Simulation summary

[r²SCAN+rVV10 on rescaled r²SCAN geometries] ZrSi2 [Cmcm], Cl trapped at a vacancy of Si, the lowest of the inequivalent Si sites, Cl next to 10 Si and 4 Zr, including the vacancy's formation, Cl taken from Cl2 gas, removed Si referred to the pure element (remark: not checked against measurements): energy of solution ΔE_sol (ZPE not included) = 0.96 eV, ΔE_sol (with r2SCAN ZPE correction) = 0.97 eV
[r²SCAN+rVV10] PtS2/CuGaP2Se6 heterostructure (monolayer on polar monolayer), √3×√3 PtS2 on the Cu side of the 1×1 polar layer, rotated 30°, polar layer strained to match and polarized toward the interface (remark: not checked against measurements; the polarity is only the starting one, as the polar layer doesn't keep both): calculated band gap = 0.78 eV
[DFT-r2SCAN] cubic Rh [#225], (111) cleavage with Ti replacing Rh atoms at the fracture plane, Ti areal density 4.0 nm⁻², i.e. 1 per 4 in-plane primitive cells, uncharged cell, interlayer spacing 2.19 Å at the cut (remark: not checked against measurements; r2SCAN probably overstates the clean faces' magnetism): relaxed W_sep (total for the two surfaces) = 4.77 J/m2
[DFT-r2SCAN] hexagonal WC [#187], Sn_{i} (remark: not checked against measurements; it pushes an atom of C off its site): heat of solution of Sn from bulk tin = 14.06 eV
[DFT-HSE06] an O vacancy near the interface of orthorhombic HfO2(100) on amorphous SiO2, 0.4 Å into the orthorhombic HfO2 from interface 2, at a site bonded to 2 Hf (remark: one site in one model): net spin polarization N↑ − N↓ in charge state -1 = 1 Bohr magnetons, shortest distance between Hf atoms on opposite sides of the vacancy, charge state -1 = 3.01 angstrom, maximum Hirshfeld spin moment on a single atom (Hf), charge state -1 = 0.35 Bohr magnetons
[DFT-r2SCAN] amorphous Ga-Zn oxide (Ga:Zn = 1:1), O atom (bonded to 2 Ga and 2 Zn; 2.63 Å from the defect) at an O vacancy holding one H (charge -1; as H on metal; the missing O was bonded to 2 Ga and 2 Zn; nearest metals Ga at 1.7 Å, Zn at 2.1 Å, Ga at 2.3 Å, Zn at 2.4 Å and Zn at 2.8 Å) (remark: not checked against measurements; a learned potential made the glass; it may ionize in a larger cell; metals trap two of the electrons; without the cell's charged background, about 0.2 eV higher per unit of positive charge; with the core hole its sign may differ): O 1s XPS binding energy shift (initial-state approximation) referenced to the mean of all O sites in the defect-free film = 0.48 eV, O 1s binding energy shift in the initial-state approximation, relative to the same atom without the defect = -0.10 eV
[DFT-r2SCAN] monoclinic (P21/c) HfO2 with Ce on 12.5% of the cation sites, clamped to the polar phase's (111) plane at +2% biaxial strain, in its own lowest orientation, one quasi-random Hf28Ce4O64 cell (remark: not checked against measurements): relative energy (polar Pca2_1 film = 0) = 3.6 meV per formula unit
[r²SCAN ΔSCF on r²SCAN+rVV10 geometries] β-Si3N4(0001) with 6.0 OH and 6.0 NH per nm², O atom (bonded to C and Al; accepting 2 H bonds from O) of intact adsorbed AlMe2(OiPr), coverage 0.67 per nm² (remark: not checked against measurements; the surface is metastable, as it has a lower form): O 1s BE shift (ref. O bound to C and Al in DMAI vapor) = -0.10 eV, initial-state part of the O 1s shift (relative to O bonded to C and Al in gaseous AlMe2(OiPr)) = 1.06 eV, final-state (screening) part of the O 1s shift (relative to O bonded to C and Al in gaseous AlMe2(OiPr)) = -1.16 eV
[LAK on r²SCAN geometries] silicon-doped α-Ga2O3 (R-3c), 3.12% Ga-site substitution, 1.3×10²¹ cm⁻³, regularly spaced neutral dopants, constrained to the pristine r2SCAN cell, no SO coupling (remark: not checked against measurements): number of delocalised electrons contributed per dopant = 1
[LAK on r²SCAN geometries] amorphous In-Ga-Zn-O (In:Ga:Zn = 2:1:1), hydroxyl's H at interstitial H (charge +1) (remark: such values missed their lab check, which had only other elements; a learned potential made the glass; some sites aren't minima in HSE06; some sites include a lasting rearrangement of the glass): site-averaged ²H NMR quadrupolar coupling magnitude C_Q (33 sites) = 0.232 MHz, magnitude of the ²H NQCC C_Q, lowest of 33 sites = 0.137 MHz, ²H nuclear quadrupole coupling constant C_Q (absolute value, maximum over 33 sites) = 0.300 MHz, 1σ scatter of absolute ²H C_Q values over 33 sites = 0.049 MHz, average absolute value of C_Q(²H) across the 7 O–H sites whose O has 2 In and 1 Zn bonded neighbors = 0.233 MHz, ⟨abs(C_Q)⟩ of ²H over 8 sites whose O is bonded to 3 In = 0.256 MHz
[DFT-HSE06] monoclinic HfO2 [P21/c], Si on Hf's site next to Ti on Hf's site, charge -1, spin 1/2, about C1 symmetry, nucleus: O with 1 Ti at 2.01 Å and 2 Hf at 2.06 to 2.10 Å, 2.01 Å from the atom with the most spin: ¹⁷O isotropic hyperfine coupling constant = 4.40 MHz, anisotropic part b of the ¹⁷O hyperfine interaction (A∥ = a_iso + 2b) = -2.19 MHz, ¹⁷O NQCC = -1.16 MHz, asymmetry parameter of the electric-field-gradient (EFG) tensor = 0.28, Voronoi spin population of the atom = 0.011 electrons, Ns↑ − Ns↓ in the atom's PAW sphere = -0.001 electrons
[r²SCAN ΔSCF on r²SCAN+rVV10 geometries] hydroxylated (-111) facet of m-ZrO2 bearing 2.3 terminal and 2.3 bridging OH groups plus 2.3 adsorbed H2O per nm², C atom (in C9H24HfN3; bonded to 3 H and N; one of 3 alike) of the adsorbed product of the step O-H* + Hf(NEtMe)4 → O-Hf(NEtMe)3* + HNEtMe, coverage 0.75 × 10¹⁴ cm⁻² (remark: not checked against measurements; the product may have lower forms): C 1s binding-energy shift relative to gas-phase Hf(NEtMe)4 (C bonded to 3 H and N), averaged over 4 atoms of this kind = -0.71 eV, initial-state part of the C 1s shift relative to C bonded to 3 H and N in gaseous Hf(NEtMe)4, a mean over 4 such atoms = 0.05 eV, ΔEFS for C 1s relative to C bonded to 3 H and N in gaseous Hf(NEtMe)4, mean of 4 such atoms = -0.76 eV
[r²SCAN+rVV10//rev-vdW-DF2] CH4_ads on iridium (100) (remark: the same calculation in rev-vdW-DF2 missed its lab check on binding energies): harmonic free energy of adsorption at 10 Pa and 200 °C = 0.59 eV, harmonic free energy of adsorption at 10 Pa and 300 °C = 0.75 eV, harmonic free energy of adsorption at 10 Pa and 400 °C = 0.90 eV
[HSE06 on r²SCAN geometries] amorphous InGaO_x (In/Ga = 2/1), Ga atom (bonded to 6 O; 3.11 Å from the defect) at interstitial H (charge -1; as H on metal; nearest metals Ga at 1.8 Å, In at 1.9 Å, Ga at 2.5 Å, Ga at 2.9 Å and Ga at 3.1 Å) (remark: such values missed their lab check; a learned potential made the glass; usually not the lowest form at this charge): ⁷¹Ga C_Q = -21.1 MHz
[PBEsol on HSE06 geometries] ordered Hf0.5Zr0.5O2 [#7], Mn_{Hf}, polar orthorhombic phase, Hf and Zr in alternate (001) planes, charge -1, spin 2, about C1 symmetry, nucleus: Zr with 7 O at 2.04 to 2.25 Å, 3.37 Å from the atom with the most spin (remark: hardly checked against measurements for such a metal; the isotropic part is numerically unsure by about 3 MHz; the isotropic part lacks core polarization): isotropic component of the ⁹¹Zr hyperfine tensor = -2.22 MHz
[harmonic transition-state theory on r²SCAN+rVV10//rev-vdW-DF2] CH3CH* dissociation to CH3C* + H* on the RuAl(110) surface exposing both Al and Ru (remark: the same calculation in rev-vdW-DF2 missed its lab check on barriers; the saddle is mainly another motion than the bond's breaking; the slab's lower magnetic state isn't used): log10 of the rate constant of the forward reaction in s⁻¹ at 200 °C = 11.4, log10 of the rate constant of the forward reaction in s⁻¹ at 300 °C = 11.9, log10 of the rate constant of the forward reaction in s⁻¹ at 400 °C = 12.2, log10 of the reverse rate constant in s⁻¹ at 300 °C, per site at unit coverages = 1.7
[rev-vdW-DF2//r²SCAN+rVV10] biaxially strained (+3.0%) clean Si(001)-(2×1), neutral N atom on Si's site, surface supercell of 2.51 nm² (remark: r2SCAN+rVV10 missed its lab check; a bare dimer is flat rather than buckled in some state; includes a rearrangement of the surface; its electronic state is in doubt; on this stretched face a flat dimer may be lower): E_seg, 9th → 3rd layer, between dimer rows (negative if favorable) = -0.04 eV
[LAK on r²SCAN geometries] BP (F-43m) with Sn on 3.12% of the B sites (1.3×10²¹ cm⁻³), periodic array of neutral dopants, at the undoped r2SCAN lattice, no spin-orbit coupling (remark: not checked against measurements): Fermi level relative to the conduction band minimum = 0.266 eV
[r²SCAN+rVV10] amorphous Ta3N5, one He atom (remark: not checked against measurements; a learned potential made the glass; in some cells counted from a lower form of the glass): energy of solution at the energetically preferred site (w.r.t. the free gas, negative means bound, median of 5 model cells) = 0.23 eV, solution energy E_sol including ZPE at the lowest-energy site (vs. the free gas, negative = bound, median of 5 cells) = 0.28 eV
[PBEsol (partly with r²SCAN force constants) + T-matrix and Boltzmann transport] 4H-SiC [P63mc], interstitial As, 4H polytype, neutral, 1 unpaired electron, 1e20 defects/cm³, averaged over directions (remark: the same calculation in r2SCAN missed its lab check; leaves out scattering by the defect's spin or reorientation; from a small supercell, whose images affect the defect strongly; rough, as a distortion around the defect is nearly unstable): decrease in the lattice contribution to the thermal conductivity at 300 K = 70 %, increase in inverse thermal conductivity at 300 K = 5.5 m K/kW
[HSE06-D3(BJ)//r²SCAN+rVV10] otherwise unpassivated AlSb(110) surface, reaction H* + H* → H2(g) (recombinative desorption) at two top atoms that face each other across a trough (Al-H and Sb-H), surface supercell of 1.61 nm² (remark: not checked against measurements): ΔE to the non-interacting products (reaction energy) = -0.24 eV, pre-desorption reaction energy (to adsorbed products) = -0.37 eV, energy cost of desorbing the gaseous product from the surface = 0.13 eV
[rev-vdW-DF2] pristine Mo(110), band of the C-H stretch of CH bonded to two C and two Mo (4 modes per cell) at the reacting site after the step RuCp2 → Ru(C5H5)* + C5H5*, simulation cell of 1.1 nm² (remark: the product may have lower forms): average length of the stretching bonds = 1.095 angstrom
[DFT-r2SCAN] tetragonal ZrAl3 [#139], cleavage fracture on (110) planes, D0₂₃ structure, one plane's atoms apportioned to both separated surfaces, each with Al outermost (remark: not checked against measurements; r2SCAN probably overstates the clean faces' magnetism): relaxed cleavage energy (sum over both faces, 1×1 cell) = 3.28 J/m2
[r²SCAN with a full core hole] amorphous In-Ga-Zn-O (In:Ga:Zn = 3:2:1), O atom (neighbours In at 2.16 Å (which has 5 O), In at 2.17 Å (6 O), In at 2.28 Å (4 O), In at 2.59 Å (5 O); 3.4 Å from the defect) at an O vacancy (charge 0; the missing O was bonded to 2 In and 2 Ga; nearest metals In at 2.1 Å, In at 2.1 Å, Ga at 2.1 Å, Ga at 2.4 Å and In at 3.5 Å), convolved with a 1 eV broadening function, energies calibrated on the observed peak of ZnO (remark: not checked against measurements; a learned potential made the glass): absolute height of the 1st of 3 peaks in the oxygen K-edge absorption spectrum = 0.69 Mb, O K-edge XAS peak cross-section (peak 2 of 3) = 0.97 Mb, σ_abs at the 3rd of 3 O K-edge peaks = 0.35 Mb